Computed values

Task: estimate the RPA@PBEsol//r2SCAN+rVV10 result for AlCl3 adsorbed on bare α-quartz SiO2(0001), closed by siloxane bridges (coverage 0.70 per nm², intact) (remark: not checked against measurements; counts from the monomer, though the vapour can be largely dimers).
Answer: energy of adsorption, negative when adsorption is favorable -0.55 eV

Q: What does HSE06-D3//r2SCAN+rVV10 give for RuCp2 adsorbed on fluorinated monoclinic HfO2(-111), with 18.3 F per nm² (0.76 intact molecules per nm²) (remark: not checked against measurements; the surface is metastable, as it has a lower form)?
A: The energy of adsorption, negative when adsorption is favorable is -0.68 eV.

Task: estimate the rev-vdW-DF2//r2SCAN+rVV10 result for HNMe2 adsorbed on Si(100)-(2×1), with one F on each dimer atom (coverage 0.85 per nm², intact) (remark: not checked against measurements).
Answer: energy of adsorption, negative when adsorption is favorable -0.70 eV

Q: What does rev-vdW-DF2 give for Cu(dmap)2 adsorbed on Cu(111) (dmap: 1-dimethylamino-2-propoxide) (remark: this method missed its lab check)?
A: The E_ad (negative = bound) is -2.25 eV and the formation energy (reference states: Cu(s), CH₄(g), H₂O(g), NH₃(g), H₂(g)) is 8.28 eV.

Q: What does r2SCAN+rVV10 give for O₂ on TiN(111) with surface NH groups at full coverage in the next nitrogen lattice positions (1.08 intact molecules per nm²) (remark: not checked against measurements; an idealized termination; a bond of the surface opens)?
A: The energy of adsorption, negative when adsorption is favorable is -1.85 eV.

Task: estimate the rev-vdW-DF2 result for CH₃CH₂I adsorbed on Ru(0001) already carrying 5.9 CH₃ adsorbates per square nanometre (lateral cell area: 1.02 nm²) (remark: this method missed its lab check on clean surfaces).
Answer: E_ad (negative = bound) -0.83 eV and adsorption energy relative to that on the clean surface (positive = destabilized) 0.60 eV

Task: estimate the ωB97M-V//r2SCAN+rVV10 result for GaMe3 adsorbed on hydroxylated rutile SnO2(110), with 4.7 terminal OH and 4.7 bridging OH per nm² (0.78 intact molecules per nm²) (remark: not checked against measurements; depends on the slab's thickness).
Answer: energy of adsorption, negative when adsorption is favorable -0.86 eV

Task: estimate the rev-vdW-DF2 result for C₅H₅N on bare Pt(111) (0.94 intact molecules per nm²) (remark: the same calculation in r2SCAN+rVV10 missed its lab check).
Answer: energy of adsorption, negative when adsorption is favorable -1.71 eV